r2SCAN on PBEsol geometries run on Al2Cu (I4/mcm, #140), randomly distributed substitutional Ar on Al sites, 6.2 defects per 100 lattice sites, i.e. 9% of the Al sublattice (remark: the lattice partly rebuilt itself on relaxing; a cell changed shape, which a film might not allow; not fully relaxed) finished: approx. Cu share of PDOS(EF) = 55 %, approx. Al share of PDOS(EF) = 42 %, approx. Ar share of PDOS(EF) = 3 %
r2SCAN on PBEsol geometries run on Ir (Fm-3m), randomly placed Br atoms on Ir sites, 5.8 per 100 lattice sites finished: approx. Ir share of PDOS(EF) = 98 %, approx. Br share of PDOS(EF) = 2 %